DFT results

compound; system; functional; remark; result
clean amorphous HfO₂; "reaction MoO2Cl2 → MoO2Cl* + Cl* at a full inhibitor layer of aniline (bound by aniline → C6H6N* + H*; 1.7 per nm²), cell footprint 1.19 nm²"; r²SCAN+rVV10; "not checked against measurements; in the adsorbed product the ligand only bridges to the surface; one patch of a glass that a learned potential made"; reaction energy before product desorption, relative to the separated reactants -1.13 eV
amorphous Si₃N₄ with F and NH surface densities of 4.3 and 4.3 nm⁻², respectively; reaction N-H* + RuCp2 → N-Ru(C5H5)* + CpH (RuCp2 = bis(cyclopentadienyl)ruthenium), cell footprint 1.16 nm²; optB88-vdW//r²SCAN+rVV10; "not checked against measurements; its edge-sharing tetrahedra may be unusually reactive; one patch of a glass that a learned potential made; the slab has a lower form"; "reaction energy before product desorption, relative to the separated reactants 0.50 eV; energy of the separated products relative to the separated reactants 2.27 eV; energy cost of desorbing the volatile by-product 1.77 eV"
W(110) + (2×1)-O(3-fold hollow) at θ = 1/2; "reaction Hf(NMe2)4 → C8H23HfN4* + H* (by C-H scission, on the surface's metal atoms; Hf(NMe2)4 = tetrakis(dimethylamido)hafnium) at a full inhibitor layer of (dimethylamino)trimethylsilane (bound by SiMe3(NMe2) → SiC3H9* + C2H6N*; 1.2 per nm²), cell footprint 1.70 nm²"; optB88-vdW//r²SCAN+rVV10; "not checked against measurements; a product has no bond to the surface, and might desorb"; reaction energy before product desorption, relative to the separated reactants -0.36 eV
amorphous SiO₂ surface with an OH density of 4.1 nm⁻²; "reaction Mo(MeCp)(CO)2(NO) → Mo(MeCp)(CO)(NO)* + CO (Mo(MeCp)(CO)2(NO) = dicarbonyl(methylcyclopentadienyl)(nitrosyl)molybdenum) at a full inhibitor layer of acetic acid (bound by AcOH + OH* → C2H3O2* + H2O; 3.4 per nm²), cell footprint 1.45 nm²"; HSE06-D3(BJ)//r²SCAN+rVV10; "not checked against measurements; one patch of a glass that a learned potential made; the slab has a lower form"; reaction energy before product desorption, relative to the separated reactants 0.88 eV
H-passivated Si(100)-2×1 with each dimer atom bonded to one H; "reaction MoO2(acac)2 → MoO2(acac)* + acac* (opening one of the surface's Si-Si bonds; MoO2(acac)2 = bis(acetylacetonato)dioxomolybdenum), cell footprint 2.36 nm²"; rev-vdW-DF2//r²SCAN+rVV10; not checked against measurements; reaction energy before product desorption, relative to the separated reactants -0.21 eV
clean TiN (100) facet; "reaction Mo(CO)6 → Mo(CO)5* + CO* at a full inhibitor layer of trimethoxy(phenyl)silane (bound by SiPh(OMe)3 → SiC8H11O2* + CH3O*; 1.1 per nm²), cell footprint 1.78 nm²"; r²SCAN+rVV10; not checked against measurements; reaction energy before product desorption, relative to the separated reactants -2.07 eV
bare Ru(10-10); "reaction Hf(NMe2)4 → C8H23HfN4* + H* (by C-H scission; Hf(NMe2)4 = tetrakis(dimethylamido)hafnium) at a full inhibitor layer of aniline (bound by aniline → C6H6N* + ½ H2; 3.3 per nm²), 0.92 nm² cell"; optB88-vdW//r²SCAN+rVV10; "not checked against measurements; its electronic state is in doubt; r2SCAN+rVV10's magnetism here may be an artefact; the inhibitors move aside, over an unknown barrier"; reaction energy before product desorption, relative to the separated reactants -0.48 eV
bare Cu(110) surface; "reaction HfCl4 → HfCl3* + Cl* at a full inhibitor layer of (dimethylamino)trimethylsilane (bound by SiMe3(NMe2) → SiC5H14N* + ½ H2; 1.9 per nm²), cell footprint 1.08 nm²"; optB88-vdW//r²SCAN+rVV10; "not checked against measurements; a product has no bond to the surface, and might desorb; the inhibitors move aside, over an unknown barrier"; reaction energy before product desorption, relative to the separated reactants -0.96 eV
amorphous MoO₃ with an OH density of 4.1 nm⁻², as a model of native Mo oxide; "reaction O-H* + Ru(EtCp)2 → O-Ru(EtCp)* + EtCpH (Ru(EtCp)2 = bis(ethylcyclopentadienyl)ruthenium) at a full inhibitor layer of butylphosphonic acid (bound by BuPO3H2 + OH* → PC4H10O3* + H2O; 3.4 per nm²), less one molecule per cell,, cell footprint 1.46 nm²"; rev-vdW-DF2//r²SCAN+rVV10; "not checked against measurements; a spectator ligand has slipped on or left its metal; a structure isn't fully relaxed; one patch of a glass that a learned potential made; the reference layer relaxed to a lower form"; reaction energy before product desorption, relative to the separated reactants 1.34 eV
amorphous Al₂O₃ surface with an OH density of 7.2 nm⁻²; "reaction O-H* + MoO2Cl2 → O-MoO2Cl* + HCl at a full inhibitor layer of butylsilane (bound by SiH3(nBu) + H* → SiC4H11* + H2; 2.7 per nm²), less one molecule per cell,, cell footprint 1.11 nm²"; HSE06-D3(BJ)//r²SCAN+rVV10; "not checked against measurements; one patch of a glass that a learned potential made; the slab has a lower form"; reaction energy before product desorption, relative to the separated reactants -0.54 eV
hydroxylated (0001) face of hexagonal wurtzite ZnO with OH in bridging positions at 5.6 groups per nm²; "reaction [C6H6N]* + MoO2Cl2 → Cl* + [C6H6N]MoO2Cl at a full inhibitor layer of aniline (bound by aniline + OH* → C6H6N* + H2O; 4.9 per nm²), less one molecule per cell,, cell footprint 1.44 nm²"; HSE06-D3(BJ)//r²SCAN+rVV10; "not checked against measurements; the polar slab has an unscreened field"; "reaction energy before product desorption, relative to the separated reactants -0.80 eV; energy of the separated products relative to the separated reactants 0.05 eV"